Task: estimate the HSE06 result for NaHSeO4 [P21/c].
Answer: calculated direct gap Eg^dir 5.86 eV and calculated Eg^SOC 5.84 eV

Q: What does HSE06 give for Li7SbO6 [R3]?
A: The calculated direct gap Eg^dir is 5.75 eV, the calculated Eg^SOC is 5.68 eV and the calculated spin-orbit-corrected direct band-gap energy is 5.75 eV.